polar Pca2_1 Hf0.5Zr0.5O2(111) slab between the (0001) faces of two ruthenium electrodes shorted together, 6 cation planes thick, ordered alloy, hcp Ru strained to fit the film, abrupt single-domain model, polarization counted from cubic fluorite, polarized from bottom to top, with one added O atom in the bottom electrode, one per 45 Å², neutral cell
functional: r²SCAN+rVV10
remark: not checked against measurements
formation energy of the added O (relative to O2 at 0 K, uncorrected): 0.27 eV
electrons transferred from defect to bottom-electrode atoms (Bader): -0.81
excess Bader electron count due to the defect, summed over the top electrode's own atoms: -0.02
Bader charge of the added O: -0.89 e
depth of the added O past the electrode's first metal plane: 1.35 Å